Relaxed structures from a DFT study of interstitial B at the threading edge (a-type) dislocation in SiC (P63mc)

They can include metastable forms and reference structures, such as a clean host or a free molecule. Learned potentials proposed many of the starting structures, and made any amorphous part.

The defect in the perfect supercell (BC240Si240, charge +1), relaxed in r2SCAN:
481
Lattice="15.3883 -15.992 0 15.3883 15.992 0 0 0 10.0766" pbc="T T T"
Si 13.848 -13.307 0.011
Si 16.927 -13.246 0.03
Si 12.308 -10.65 0.005
Si 15.383 -10.633 0.015
Si 18.472 -10.634 0.015
Si 10.771 -7.99 0.001
Si 13.847 -7.982 0.005
Si 16.927 -7.981 0.007
Si 20.008 -7.982 0.005
Si 23.084 -7.99 0.001
Si 12.309 -5.324 0
Si 15.388 -5.322 0.003
Si 18.467 -5.322 0.003
Si 21.545 -5.324 0
Si 13.849 -2.661 0
Si 16.927 -2.66 0
Si 20.006 -2.661 0
Si 15.388 0.001 -0.001
Si 18.467 0.001 -0.001
Si 4.618 2.685 0.011
Si 7.694 2.67 0
Si 26.16 2.669 0
Si 6.158 5.342 0.005
Si 9.233 5.332 0
Si 24.622 5.332 0
Si 16.927 13.377 0.019
B 1.539 0.107 0.99
C 13.848 -13.301 1.896
C 16.927 -13.268 1.919
C 12.308 -10.648 1.893
C 15.386 -10.636 1.903
C 18.468 -10.636 1.903
C 7.695 -7.997 1.887
C 10.77 -7.989 1.889
C 13.847 -7.982 1.894
C 16.927 -7.981 1.896
C 20.008 -7.982 1.894
C 23.084 -7.989 1.889
C 6.154 -5.335 1.883
C 9.23 -5.327 1.886
C 12.308 -5.323 1.889
C 15.387 -5.322 1.891
C 18.467 -5.322 1.891
C 21.547 -5.323 1.889
C 24.624 -5.327 1.886
C 4.601 -2.675 1.875
C 7.687 -2.663 1.881
C 10.767 -2.661 1.886
C 13.847 -2.66 1.888
C 16.927 -2.66 1.889
C 20.008 -2.66 1.888
C 23.088 -2.661 1.886
C 26.168 -2.663 1.881
C 6.12 0.005 1.879
C 9.217 0.002 1.885
C 12.304 0.002 1.887
C 15.386 0.002 1.888
C 18.468 0.002 1.888
C 21.551 0.002 1.887
C 24.637 0.002 1.885
C 27.735 0.005 1.879
C 0.083 0.08 1.866
C 2.995 0.08 1.867
C 4.618 2.691 1.896
C 7.687 2.667 1.889
C 10.767 2.665 1.887
C 13.847 2.664 1.887
C 16.927 2.664 1.887
C 20.008 2.664 1.887
C 23.088 2.665 1.887
C 26.167 2.667 1.889
C 6.158 5.344 1.893
C 9.231 5.332 1.889
C 12.308 5.327 1.887
C 15.387 5.325 1.886
C 18.467 5.325 1.886
C 21.547 5.327 1.887
C 24.623 5.332 1.889
C 10.771 7.995 1.887
C 13.846 7.986 1.885
C 16.927 7.985 1.885
C 20.008 7.986 1.885
C 15.383 10.636 1.882
C 18.471 10.636 1.882
C 12.312 10.657 1.883
C 16.927 13.249 1.905
C 13.865 13.317 1.875
Si 13.845 -11.521 2.528
Si 16.927 -11.501 2.547
Si 9.234 -8.882 2.519
Si 12.308 -8.871 2.523
Si 15.386 -8.861 2.529
Si 18.469 -8.861 2.529
Si 21.546 -8.871 2.523
Si 7.696 -6.221 2.516
Si 10.771 -6.213 2.519
Si 13.848 -6.207 2.523
Si 16.927 -6.205 2.524
Si 20.007 -6.207 2.523
Si 23.084 -6.213 2.519
Si 6.157 -3.56 2.512
Si 9.231 -3.551 2.516
Si 24.623 -3.552 2.516
Si 12.309 -3.547 2.519
Si 15.387 -3.545 2.521
Si 18.467 -3.545 2.521
Si 21.546 -3.547 2.519
Si 4.588 -0.9 2.494
Si 7.68 -0.889 2.514
Si 10.765 -0.886 2.517
Si 13.847 -0.885 2.519
Si 16.927 -0.884 2.519
Si 20.008 -0.885 2.519
Si 23.09 -0.886 2.517
Si 26.174 -0.889 2.514
Si 29.266 -0.9 2.494
Si 6.149 1.787 2.521
Si 9.229 1.779 2.518
Si 12.308 1.778 2.518
Si 15.387 1.777 2.518
Si 18.467 1.777 2.518
Si 21.547 1.778 2.518
Si 24.626 1.779 2.518
Si 27.706 1.787 2.521
Si 7.693 4.448 2.521
Si 10.77 4.441 2.519
Si 13.848 4.439 2.518
Si 16.927 4.439 2.518
Si 20.007 4.439 2.518
Si 23.085 4.441 2.519
Si 26.161 4.448 2.521
Si 4.621 4.47 2.528
Si 9.232 7.11 2.519
Si 12.308 7.102 2.518
Si 15.387 7.099 2.517
Si 18.468 7.099 2.517
Si 21.547 7.102 2.518
Si 10.77 9.771 2.516
Si 13.844 9.757 2.515
Si 16.927 9.754 2.516
Si 20.01 9.757 2.515
Si 12.309 12.432 2.512
Si 15.381 12.39 2.522
Si 18.474 12.39 2.522
Si 15.384 -14.142 2.555
Si 1.539 -1.038 2.579
Si 3.083 1.85 2.555
C 15.395 -14.199 4.44
C 13.851 -11.539 4.422
C 16.927 -11.536 4.444
C 9.235 -8.883 4.414
C 12.311 -8.877 4.418
C 15.388 -8.873 4.424
C 18.466 -8.873 4.424
C 21.543 -8.877 4.418
C 7.695 -6.219 4.41
C 10.771 -6.215 4.414
C 13.848 -6.211 4.417
C 16.927 -6.21 4.419
C 20.006 -6.211 4.417
C 23.083 -6.215 4.414
C 6.155 -3.555 4.403
C 9.23 -3.551 4.41
C 24.624 -3.551 4.41
C 12.308 -3.549 4.413
C 15.387 -3.547 4.415
C 18.467 -3.547 4.415
C 21.546 -3.549 4.413
C 1.539 -0.899 4.434
C 4.594 -0.882 4.391
C 7.684 -0.887 4.407
C 10.766 -0.885 4.411
C 13.847 -0.885 4.413
C 16.927 -0.884 4.414
C 20.008 -0.885 4.413
C 23.089 -0.886 4.411
C 26.17 -0.887 4.407
C 29.261 -0.882 4.39
C 3.071 1.793 4.44
C 6.148 1.782 4.414
C 9.228 1.779 4.413
C 12.307 1.778 4.413
C 15.387 1.778 4.413
C 18.467 1.778 4.413
C 21.547 1.778 4.413
C 24.627 1.779 4.413
C 27.706 1.782 4.414
C 7.691 4.446 4.416
C 10.769 4.442 4.413
C 13.848 4.441 4.412
C 16.927 4.441 4.412
C 20.007 4.441 4.412
C 23.086 4.442 4.413
C 26.163 4.446 4.416
C 4.615 4.453 4.422
C 9.231 7.109 4.414
C 12.309 7.105 4.412
C 15.387 7.103 4.412
C 18.467 7.103 4.412
C 21.546 7.105 4.412
C 10.771 9.773 4.41
C 13.848 9.767 4.41
C 16.927 9.765 4.411
C 20.006 9.767 4.41
C 12.312 12.437 4.403
C 15.387 12.426 4.412
C 18.468 12.426 4.412
Si 15.391 -15.982 5.044
Si 13.845 -13.311 5.048
Si 12.308 -10.651 5.043
Si 7.695 -7.997 5.036
Si 10.771 -7.991 5.039
Si 13.848 -7.985 5.044
Si 16.927 -7.983 5.046
Si 20.007 -7.985 5.044
Si 23.084 -7.991 5.039
Si 6.156 -5.336 5.032
Si 9.232 -5.329 5.035
Si 12.309 -5.324 5.039
Si 15.388 -5.322 5.041
Si 18.467 -5.322 5.041
Si 21.545 -5.324 5.039
Si 24.622 -5.329 5.035
Si 4.618 -2.674 5.02
Si 7.693 -2.666 5.031
Si 10.77 -2.662 5.036
Si 13.848 -2.66 5.038
Si 16.927 -2.66 5.039
Si 20.006 -2.66 5.038
Si 23.084 -2.662 5.036
Si 26.161 -2.666 5.031
Si 3.076 0.01 5.044
Si 6.151 0.004 5.024
Si 9.229 0.002 5.034
Si 12.308 0.002 5.036
Si 15.387 0.002 5.037
Si 18.467 0.002 5.037
Si 21.546 0.002 5.036
Si 24.625 0.002 5.034
Si 27.704 0.004 5.024
Si 4.621 2.681 5.048
Si 7.694 2.671 5.038
Si 10.77 2.667 5.037
Si 13.848 2.665 5.037
Si 16.927 2.664 5.037
Si 20.006 2.665 5.037
Si 23.084 2.666 5.037
Si 26.16 2.67 5.038
Si 6.158 5.341 5.043
Si 9.233 5.333 5.038
Si 12.31 5.329 5.037
Si 15.388 5.326 5.036
Si 18.467 5.326 5.036
Si 21.545 5.328 5.037
Si 24.621 5.333 5.038
Si 10.771 7.995 5.036
Si 13.848 7.989 5.036
Si 16.927 7.987 5.036
Si 20.006 7.989 5.036
Si 15.388 10.645 5.038
Si 18.467 10.645 5.038
Si 12.31 10.656 5.032
Si 13.849 13.318 5.02
Si 16.927 13.297 5.044
Si 16.927 -13.311 5.074
Si 15.385 -10.644 5.053
Si 18.469 -10.644 5.053
C 13.85 -13.319 6.936
C 12.311 -10.655 6.932
C 15.388 -10.655 6.94
C 18.466 -10.655 6.94
C 7.696 -7.997 6.924
C 10.772 -7.992 6.928
C 13.849 -7.989 6.932
C 16.927 -7.989 6.934
C 20.005 -7.989 6.932
C 23.083 -7.992 6.928
C 6.158 -5.335 6.92
C 9.233 -5.329 6.924
C 12.31 -5.326 6.927
C 15.388 -5.325 6.93
C 18.466 -5.325 6.93
C 21.545 -5.326 6.927
C 24.622 -5.329 6.924
C 4.625 -2.674 6.903
C 7.694 -2.666 6.92
C 10.77 -2.663 6.924
C 13.848 -2.662 6.926
C 16.927 -2.661 6.927
C 20.006 -2.662 6.926
C 23.084 -2.663 6.924
C 26.161 -2.666 6.92
C 3.076 -0.006 6.943
C 6.151 -0.002 6.915
C 9.229 0.001 6.922
C 12.307 0.001 6.925
C 15.387 0.002 6.926
C 18.467 0.002 6.926
C 21.547 0.001 6.925
C 24.626 0.001 6.922
C 27.704 -0.002 6.914
C 4.616 2.673 6.936
C 7.691 2.668 6.926
C 10.769 2.666 6.925
C 13.848 2.665 6.925
C 16.927 2.664 6.925
C 20.007 2.665 6.925
C 23.086 2.666 6.925
C 26.164 2.668 6.926
C 6.155 5.336 6.932
C 9.231 5.332 6.927
C 12.309 5.329 6.925
C 15.388 5.328 6.925
C 18.467 5.328 6.925
C 21.546 5.329 6.925
C 24.623 5.332 6.927
C 10.77 7.995 6.924
C 13.849 7.992 6.924
C 16.927 7.991 6.924
C 20.006 7.992 6.924
C 12.308 10.657 6.92
C 15.389 10.655 6.926
C 18.465 10.654 6.926
C 13.841 13.318 6.903
C 16.927 13.314 6.922
C 15.39 15.986 6.943
C 16.927 -13.339 6.979
Si 4.62 -4.455 7.547
Si 3.09 -1.806 7.529
Si 6.158 -1.781 7.545
Si 27.696 -1.781 7.545
Si 4.629 0.897 7.545
Si 29.226 0.897 7.545
Si 13.846 11.537 7.547
Si 15.376 14.186 7.529
Si 12.306 -12.429 7.563
Si 15.383 -12.425 7.577
Si 18.471 -12.425 7.577
Si 10.77 -9.767 7.56
Si 13.847 -9.762 7.566
Si 16.927 -9.761 7.569
Si 20.008 -9.762 7.566
Si 9.232 -7.106 7.557
Si 12.309 -7.101 7.56
Si 15.387 -7.099 7.563
Si 18.467 -7.099 7.563
Si 21.546 -7.101 7.56
Si 7.695 -4.444 7.553
Si 10.771 -4.439 7.556
Si 13.849 -4.437 7.559
Si 16.927 -4.436 7.56
Si 20.006 -4.437 7.559
Si 23.083 -4.439 7.556
Si 26.159 -4.445 7.553
Si 9.233 -1.776 7.553
Si 12.31 -1.775 7.556
Si 15.388 -1.774 7.558
Si 18.466 -1.774 7.558
Si 21.544 -1.775 7.556
Si 24.621 -1.776 7.553
Si 1.539 0.867 7.581
Si 7.695 0.891 7.551
Si 10.771 0.89 7.555
Si 13.848 0.889 7.556
Si 16.927 0.889 7.557
Si 20.006 0.889 7.556
Si 23.084 0.889 7.555
Si 26.159 0.891 7.551
Si 6.16 3.563 7.563
Si 9.233 3.556 7.557
Si 12.31 3.553 7.556
Si 15.388 3.551 7.556
Si 18.466 3.551 7.556
Si 21.544 3.553 7.556
Si 24.621 3.556 7.557
Si 7.696 6.225 7.56
Si 10.772 6.218 7.557
Si 13.849 6.214 7.556
Si 16.927 6.213 7.556
Si 20.005 6.214 7.556
Si 23.083 6.218 7.557
Si 9.234 8.886 7.557
Si 12.31 8.879 7.554
Si 15.388 8.875 7.556
Si 18.466 8.875 7.556
Si 21.545 8.879 7.554
Si 16.927 11.536 7.568
C 4.622 -4.46 9.443
C 7.693 -4.444 9.448
C 26.161 -4.443 9.448
C 3.111 -1.825 9.411
C 6.157 -1.779 9.443
C 9.232 -1.775 9.448
C 24.623 -1.775 9.448
C 27.698 -1.779 9.443
C 4.632 0.903 9.442
C 7.692 0.891 9.447
C 26.162 0.891 9.447
C 29.222 0.903 9.442
C 16.927 6.214 9.45
C 12.309 8.877 9.448
C 15.39 8.879 9.449
C 18.465 8.879 9.449
C 21.546 8.877 9.448
C 13.844 11.532 9.443
C 15.355 14.167 9.411
C 12.312 -12.432 9.457
C 15.38 -12.414 9.469
C 18.475 -12.414 9.469
C 10.771 -9.768 9.454
C 13.846 -9.759 9.46
C 16.927 -9.761 9.463
C 20.009 -9.759 9.46
C 9.232 -7.106 9.451
C 12.308 -7.1 9.455
C 15.387 -7.099 9.457
C 18.467 -7.099 9.457
C 21.546 -7.1 9.455
C 10.77 -4.439 9.451
C 13.848 -4.437 9.454
C 16.927 -4.437 9.454
C 20.006 -4.437 9.454
C 23.085 -4.439 9.451
C 12.309 -1.775 9.451
C 15.388 -1.774 9.452
C 18.467 -1.775 9.452
C 21.546 -1.775 9.451
C 10.768 0.889 9.45
C 13.847 0.888 9.451
C 16.927 0.888 9.451
C 20.007 0.888 9.451
C 23.086 0.889 9.45
C 6.154 3.56 9.457
C 9.23 3.555 9.452
C 12.308 3.552 9.451
C 15.388 3.551 9.451
C 18.467 3.551 9.451
C 21.546 3.552 9.451
C 24.624 3.555 9.452
C 7.695 6.224 9.454
C 10.77 6.217 9.451
C 13.849 6.215 9.45
C 20.006 6.215 9.45
C 23.084 6.217 9.451
C 9.234 8.886 9.451
C 16.927 11.565 9.46
C 1.539 0.925 9.573
Si 3.174 -0.088 9.984
Si 30.681 -0.088 9.984
Si 7.696 -7.999 10.074
Si 6.16 -5.343 10.071
Si 9.234 -5.33 10.074
Si 24.621 -5.33 10.074
Si 4.638 -2.698 10.06
Si 7.699 -2.668 10.069
Si 10.772 -2.663 10.074
Si 23.082 -2.663 10.074
Si 26.155 -2.668 10.069
Si 6.169 -0.003 10.068
Si 9.233 0 10.072
Si 12.309 0.001 10.075
Si 21.545 0.001 10.075
Si 24.621 0 10.072
Si 27.686 -0.003 10.068
Si 10.771 2.666 10.075
Si 13.848 2.664 10.075
Si 16.927 2.663 10.075
Si 20.006 2.664 10.075
Si 23.084 2.666 10.075
Si 12.31 5.328 10.075
Si 15.388 5.326 10.074
Si 18.467 5.326 10.074
Si 21.545 5.328 10.075
Si 10.77 7.993 10.074
Si 13.849 7.99 10.073
Si 16.927 7.988 10.073
Si 20.006 7.99 10.073
Si 12.306 10.649 10.071
Si 15.393 10.655 10.07
Si 18.462 10.655 10.07
Si 13.828 13.294 10.06

The defect in the perfect supercell (BC240Si240, charge +1), relaxed in r2SCAN:
481
Lattice="15.3883 -15.992 0 15.3883 15.992 0 0 0 10.0766" pbc="T T T"
Si 13.846 -13.331 -0.001
Si 16.932 -13.321 0
Si 12.311 -10.663 -0.001
Si 15.387 -10.663 -0.001
Si 18.468 -10.659 -0.001
Si 7.694 -7.997 -0.001
Si 10.772 -7.998 -0.001
Si 13.85 -7.997 -0.001
Si 16.927 -7.997 -0.001
Si 20.007 -7.994 -0.001
Si 23.085 -7.99 -0.001
Si 6.153 -5.332 -0.001
Si 9.232 -5.332 -0.001
Si 12.311 -5.333 -0.001
Si 15.389 -5.332 -0.001
Si 18.468 -5.332 -0.001
Si 21.55 -5.331 -0.001
Si 24.62 -5.33 0.016
Si 4.623 -2.665 0
Si 7.697 -2.667 0
Si 10.772 -2.668 0
Si 13.849 -2.668 0
Si 16.925 -2.667 0
Si 19.998 -2.665 0
Si 23.06 -2.661 0.001
Si 0.015 0.018 0.001
Si 3.085 0.005 0
Si 6.159 0 0
Si 9.234 -0.002 0
Si 12.311 -0.003 0
Si 15.387 -0.002 0
Si 18.462 0 0
Si 21.536 0.005 0
Si 24.607 0.018 0.001
Si 27.699 0.002 0.016
Si 4.62 2.669 0
Si 7.695 2.664 0
Si 10.772 2.662 0
Si 13.85 2.662 0
Si 16.926 2.664 0
Si 20.001 2.669 0
Si 23.078 2.671 0
Si 26.164 2.661 -0.001
Si 6.158 5.334 -0.001
Si 9.231 5.325 0
Si 12.311 5.323 0
Si 15.39 5.325 0
Si 18.463 5.334 -0.001
Si 21.541 5.333 -0.001
Si 24.622 5.328 -0.001
Si 10.765 7.976 0.001
Si 13.857 7.976 0.002
Si 16.924 8.002 -0.001
Si 20.003 7.998 -0.001
Si 15.389 10.662 0.017
Si 18.46 10.661 -0.001
Si 16.949 13.332 0.001
Si 26.061 -2.607 0.083
Si 12.311 10.548 0.083
Si 13.949 13.385 0.083
C 13.85 -13.33 1.887
C 16.93 -13.324 1.888
C 12.311 -10.664 1.888
C 15.389 -10.663 1.888
C 18.469 -10.66 1.888
C 7.693 -7.997 1.888
C 10.771 -7.998 1.888
C 13.85 -7.998 1.888
C 16.929 -7.997 1.888
C 20.008 -7.994 1.888
C 6.153 -5.331 1.888
C 9.232 -5.332 1.888
C 12.311 -5.333 1.888
C 15.389 -5.332 1.888
C 18.468 -5.331 1.888
C 21.547 -5.328 1.887
C 24.627 -5.327 1.889
C 4.619 -2.664 1.888
C 7.695 -2.666 1.888
C 10.772 -2.667 1.888
C 13.849 -2.667 1.888
C 16.926 -2.666 1.888
C 20.002 -2.664 1.888
C 23.078 -2.662 1.887
C 26.151 -2.659 1.917
C 0.005 0.004 1.887
C 3.081 0.002 1.888
C 6.157 0 1.888
C 9.234 -0.001 1.888
C 12.311 -0.002 1.888
C 15.388 -0.001 1.888
C 18.464 0 1.888
C 21.54 0.002 1.888
C 24.616 0.004 1.887
C 27.699 -0.006 1.889
C 4.619 2.667 1.888
C 7.695 2.665 1.888
C 10.772 2.663 1.888
C 13.849 2.663 1.888
C 16.926 2.665 1.888
C 20.002 2.667 1.888
C 23.079 2.668 1.888
C 26.16 2.662 1.887
C 6.158 5.333 1.888
C 9.234 5.328 1.888
C 12.311 5.328 1.888
C 15.388 5.328 1.888
C 18.463 5.333 1.888
C 21.541 5.332 1.888
C 24.621 5.329 1.888
C 7.698 7.998 1.887
C 10.772 7.991 1.887
C 13.849 7.991 1.887
C 16.923 7.998 1.887
C 20.002 7.998 1.888
C 12.311 10.652 1.917
C 15.382 10.665 1.89
C 18.462 10.664 1.887
C 13.858 13.333 1.917
C 16.932 13.33 1.887
Si 15.394 -14.207 2.521
Si 13.85 -11.548 2.519
Si 16.93 -11.546 2.52
Si 9.232 -8.884 2.519
Si 12.311 -8.885 2.519
Si 15.389 -8.884 2.519
Si 18.467 -8.883 2.519
Si 21.544 -8.884 2.52
Si 7.694 -6.22 2.519
Si 10.772 -6.22 2.519
Si 13.849 -6.22 2.519
Si 16.927 -6.22 2.519
Si 20.004 -6.219 2.52
Si 23.077 -6.222 2.522
Si 6.159 -3.554 2.52
Si 9.234 -3.555 2.52
Si 12.311 -3.556 2.52
Si 15.387 -3.555 2.52
Si 18.462 -3.554 2.52
Si 21.535 -3.553 2.521
Si 24.599 -3.557 2.534
Si 1.547 -0.883 2.522
Si 4.621 -0.887 2.52
Si 7.696 -0.89 2.52
Si 10.772 -0.891 2.52
Si 13.849 -0.891 2.52
Si 16.925 -0.89 2.52
Si 20 -0.887 2.52
Si 23.074 -0.883 2.522
Si 26.152 -0.866 2.534
Si 29.246 -0.866 2.534
Si 3.082 1.78 2.52
Si 6.157 1.777 2.52
Si 9.234 1.774 2.52
Si 12.311 1.773 2.52
Si 15.388 1.774 2.52
Si 18.464 1.777 2.52
Si 21.539 1.78 2.52
Si 24.616 1.785 2.521
Si 27.699 1.784 2.522
Si 4.619 4.444 2.519
Si 7.694 4.44 2.52
Si 10.771 4.437 2.52
Si 13.85 4.437 2.52
Si 16.927 4.44 2.52
Si 20.003 4.444 2.52
Si 23.08 4.446 2.52
Si 26.159 4.444 2.519
Si 9.23 7.1 2.521
Si 12.311 7.099 2.522
Si 15.391 7.1 2.521
Si 18.465 7.108 2.52
Si 21.542 7.109 2.52
Si 10.758 9.756 2.534
Si 13.864 9.756 2.535
Si 16.933 9.77 2.522
Si 20.005 9.773 2.52
Si 12.311 12.439 2.531
Si 15.411 12.436 2.535
Si 18.474 12.439 2.521
C 15.391 -14.212 4.414
C 13.85 -11.551 4.414
C 16.93 -11.548 4.414
C 9.232 -8.885 4.414
C 12.311 -8.886 4.414
C 15.389 -8.885 4.414
C 18.468 -8.883 4.414
C 21.547 -8.883 4.414
C 7.693 -6.22 4.414
C 10.771 -6.221 4.414
C 13.85 -6.221 4.414
C 16.928 -6.22 4.414
C 20.007 -6.218 4.414
C 23.085 -6.217 4.414
C 6.157 -3.554 4.414
C 9.233 -3.555 4.414
C 12.311 -3.556 4.414
C 15.388 -3.555 4.414
C 18.465 -3.554 4.414
C 21.541 -3.553 4.414
C 24.612 -3.555 4.411
C 1.541 -0.886 4.415
C 4.618 -0.888 4.414
C 7.695 -0.889 4.414
C 10.772 -0.89 4.414
C 13.849 -0.89 4.414
C 16.926 -0.889 4.414
C 20.003 -0.888 4.414
C 23.08 -0.886 4.414
C 26.158 -0.878 4.411
C 29.24 -0.878 4.411
C 3.08 1.779 4.414
C 6.157 1.777 4.414
C 9.233 1.775 4.414
C 12.311 1.775 4.414
C 15.388 1.775 4.414
C 18.465 1.777 4.414
C 21.541 1.779 4.414
C 24.618 1.78 4.414
C 27.699 1.776 4.414
C 4.619 4.444 4.414
C 7.695 4.441 4.414
C 10.772 4.44 4.414
C 13.849 4.44 4.414
C 16.927 4.441 4.414
C 20.002 4.444 4.414
C 23.08 4.444 4.414
C 26.159 4.441 4.414
C 9.233 7.105 4.414
C 12.311 7.105 4.415
C 15.389 7.105 4.414
C 18.463 7.109 4.414
C 21.541 7.109 4.414
C 10.765 9.767 4.411
C 13.856 9.767 4.411
C 16.925 9.775 4.414
C 20.002 9.774 4.414
C 12.311 12.439 4.412
C 15.397 12.437 4.411
C 18.469 12.439 4.414
Si 13.851 -13.325 5.039
Si 16.932 -13.322 5.038
Si 12.311 -10.661 5.038
Si 15.39 -10.661 5.038
Si 18.469 -10.659 5.038
Si 7.693 -7.996 5.038
Si 10.771 -7.997 5.038
Si 13.85 -7.997 5.038
Si 16.928 -7.996 5.038
Si 20.006 -7.995 5.038
Si 6.156 -5.331 5.038
Si 9.233 -5.332 5.038
Si 12.311 -5.332 5.038
Si 15.388 -5.332 5.038
Si 18.465 -5.331 5.038
Si 21.543 -5.33 5.039
Si 24.62 -5.331 5.045
Si 4.622 -2.664 5.038
Si 7.697 -2.666 5.038
Si 10.773 -2.667 5.038
Si 13.849 -2.667 5.038
Si 16.924 -2.666 5.038
Si 19.999 -2.664 5.038
Si 23.073 -2.662 5.039
Si 26.145 -2.655 5.018
Si 0.007 0.007 5.039
Si 3.084 0.003 5.038
Si 6.159 0 5.038
Si 9.234 -0.002 5.038
Si 12.311 -0.003 5.038
Si 15.387 -0.002 5.038
Si 18.462 0 5.038
Si 21.538 0.003 5.038
Si 24.614 0.007 5.039
Si 27.699 0.003 5.045
Si 4.62 2.667 5.038
Si 7.696 2.663 5.038
Si 10.772 2.661 5.038
Si 13.849 2.661 5.038
Si 16.926 2.663 5.038
Si 20.001 2.667 5.038
Si 23.078 2.67 5.038
Si 26.159 2.667 5.039
Si 6.158 5.331 5.038
Si 9.233 5.326 5.038
Si 12.311 5.325 5.038
Si 15.389 5.326 5.038
Si 18.464 5.331 5.038
Si 21.541 5.333 5.038
Si 24.62 5.331 5.038
Si 7.695 7.996 5.039
Si 10.77 7.988 5.039
Si 13.851 7.988 5.039
Si 16.926 7.996 5.039
Si 20.003 7.997 5.038
Si 12.311 10.645 5.018
Si 15.39 10.661 5.045
Si 18.466 10.662 5.039
Si 13.865 13.337 5.018
Si 16.936 13.33 5.039
C 13.849 -13.333 6.928
C 16.931 -13.323 6.926
C 12.311 -10.665 6.927
C 15.389 -10.664 6.927
C 18.469 -10.659 6.926
C 7.692 -7.997 6.927
C 10.771 -7.998 6.927
C 13.85 -7.998 6.927
C 16.929 -7.997 6.927
C 20.009 -7.994 6.927
C 6.153 -5.331 6.927
C 9.232 -5.332 6.927
C 12.311 -5.333 6.927
C 15.389 -5.332 6.927
C 18.469 -5.331 6.927
C 21.551 -5.327 6.928
C 24.642 -5.318 6.929
C 4.62 -2.665 6.926
C 7.696 -2.667 6.926
C 10.772 -2.667 6.926
C 13.849 -2.667 6.926
C 16.926 -2.667 6.926
C 20.001 -2.665 6.926
C 23.072 -2.662 6.927
C 26.12 -2.641 6.883
C 0.008 0.008 6.927
C 3.082 0.002 6.927
C 6.157 0 6.926
C 9.234 -0.002 6.927
C 12.311 -0.002 6.927
C 15.387 -0.002 6.926
C 18.464 0 6.926
C 21.54 0.002 6.927
C 24.614 0.008 6.927
C 27.699 -0.023 6.929
C 4.619 2.668 6.927
C 7.695 2.664 6.926
C 10.772 2.663 6.927
C 13.849 2.663 6.927
C 16.926 2.664 6.926
C 20.002 2.668 6.927
C 23.079 2.669 6.926
C 26.16 2.659 6.928
C 6.159 5.333 6.927
C 9.233 5.327 6.926
C 12.311 5.327 6.927
C 15.389 5.327 6.926
C 18.463 5.333 6.927
C 21.541 5.333 6.926
C 24.621 5.328 6.927
C 7.701 8.001 6.928
C 10.769 7.987 6.927
C 13.852 7.987 6.927
C 16.921 8.001 6.928
C 20.001 7.998 6.927
C 12.311 10.616 6.883
C 15.367 10.674 6.929
C 18.459 10.665 6.928
C 16.937 13.33 6.927
C 13.89 13.351 6.883
Si 23.096 -4.441 7.548
Si 26.23 -4.401 7.521
Si 27.699 -1.856 7.521
Si 24.605 -1.767 7.534
Si 26.166 0.877 7.548
Si 29.232 0.877 7.548
Si 9.241 8.897 7.548
Si 12.311 8.867 7.534
Si 15.38 8.897 7.548
Si 13.78 11.591 7.521
Si 16.913 11.551 7.548
Si 15.404 14.225 7.534
Si 12.311 -12.441 7.555
Si 15.389 -12.44 7.556
Si 18.47 -12.434 7.557
Si 10.772 -9.774 7.557
Si 13.85 -9.774 7.557
Si 16.928 -9.773 7.557
Si 20.008 -9.771 7.557
Si 9.233 -7.109 7.558
Si 12.311 -7.109 7.558
Si 15.389 -7.109 7.558
Si 18.467 -7.107 7.557
Si 21.547 -7.105 7.555
Si 4.615 -4.441 7.556
Si 7.694 -4.443 7.558
Si 10.772 -4.444 7.558
Si 13.849 -4.444 7.558
Si 16.927 -4.443 7.557
Si 20.007 -4.441 7.556
Si 3.088 -1.774 7.555
Si 6.16 -1.777 7.557
Si 9.235 -1.779 7.558
Si 12.311 -1.779 7.558
Si 15.386 -1.779 7.558
Si 18.461 -1.777 7.557
Si 21.534 -1.774 7.555
Si 1.546 0.896 7.555
Si 4.622 0.891 7.557
Si 7.697 0.887 7.558
Si 10.773 0.885 7.558
Si 13.849 0.885 7.558
Si 16.925 0.887 7.558
Si 19.999 0.891 7.557
Si 23.075 0.896 7.555
Si 9.233 3.55 7.557
Si 12.311 3.549 7.557
Si 15.388 3.55 7.557
Si 6.159 3.555 7.557
Si 18.462 3.555 7.557
Si 21.539 3.558 7.557
Si 24.621 3.552 7.556
Si 7.698 6.221 7.556
Si 10.77 6.21 7.555
Si 13.852 6.21 7.555
Si 16.924 6.221 7.556
Si 20.002 6.221 7.557
Si 23.081 6.219 7.557
Si 18.463 8.887 7.556
Si 21.542 8.884 7.557
B 12.311 12.439 9.013
C 26.239 -4.396 9.445
C 27.699 -1.867 9.445
C 24.597 -1.762 9.443
C 12.311 8.858 9.444
C 13.77 11.597 9.445
C 15.413 14.23 9.444
C 12.311 -12.445 9.451
C 15.386 -12.447 9.452
C 18.469 -12.436 9.452
C 10.772 -9.777 9.452
C 13.849 -9.777 9.452
C 16.927 -9.776 9.452
C 20.008 -9.77 9.452
C 9.232 -7.11 9.452
C 12.311 -7.11 9.452
C 15.389 -7.11 9.452
C 18.469 -7.108 9.452
C 21.55 -7.103 9.451
C 4.607 -4.441 9.452
C 7.691 -4.443 9.452
C 10.771 -4.444 9.452
C 13.85 -4.444 9.452
C 16.93 -4.443 9.452
C 20.014 -4.441 9.452
C 23.108 -4.434 9.45
C 3.085 -1.774 9.451
C 6.158 -1.777 9.452
C 9.234 -1.778 9.452
C 12.311 -1.779 9.452
C 15.388 -1.778 9.452
C 18.464 -1.777 9.452
C 21.536 -1.774 9.451
C 1.545 0.894 9.451
C 4.62 0.891 9.452
C 7.696 0.888 9.452
C 10.772 0.887 9.452
C 13.849 0.887 9.452
C 16.926 0.888 9.452
C 20.001 0.891 9.452
C 23.076 0.894 9.451
C 26.166 0.863 9.45
C 29.232 0.863 9.45
C 24.624 3.545 9.452
C 6.159 3.558 9.452
C 9.233 3.552 9.452
C 12.311 3.551 9.452
C 15.388 3.552 9.452
C 18.462 3.558 9.452
C 21.541 3.556 9.452
C 7.701 6.227 9.452
C 10.771 6.213 9.451
C 13.85 6.213 9.451
C 16.92 6.227 9.452
C 20.001 6.222 9.452
C 23.082 6.216 9.452
C 9.253 8.904 9.45
C 15.369 8.904 9.45
C 18.459 8.889 9.451
C 21.541 8.884 9.452
C 16.901 11.558 9.45
